Computed values

r²SCAN+rVV10 gives Tl₂BaTcBr₈ (P2/m) a net spin moment of 0.0 μB per atom. r2SCAN gives NiRh₃ (I4/mmm) a net spin moment of 0.4 μB per atom. r²SCAN+rVV10 predicts that Co₂RuTa₄Se₁₂ (C2/m) has a net spin moment of 0.1 μB per atom. r2SCAN gives FePd₄Pt₃ (Pmmn) a net spin moment of 0.7 μB per atom. r²SCAN+U+rVV10 gives PbMnO3 (P2/c) a net spin moment of 0.6 μB per atom. r2SCAN predicts that NiPd7Cu4 (P-1) has a net spin moment of 0.2 μB per atom. r2SCAN predicts that La₄PdAu (P4/mcc) has a net spin moment of 0.0 μB per atom. r²SCAN+U predicts that KCeF4 (Pnma) has a net spin moment of 0.2 μB per atom. r2SCAN gives YFeGa (C2/m) a net spin moment of 0.6 μB per atom. r2SCAN predicts that Zr₆FeAl₂ (P6̄2m) has a net spin moment of 0.0 μB per atom. r2SCAN gives Ba4RhO6 (R-3c) a net spin moment of 0.0 μB per atom. r2SCAN predicts that Y₅Rh (C2/m) has a net spin moment of 0.0 μB per atom.